At the PBE0-D3(BJ) level, gaseous PH2(SiMe3) shows a central-atom-to-ligand P-H distance of 1.421 angstrom, a central-atom-to-ligand P-Si distance of 2.267 angstrom, an intrinsic atomic orbital charge on the central P of -0.18 e and a net atomic charge of the central phosphorus atom by Bader partitioning of 0.39 e.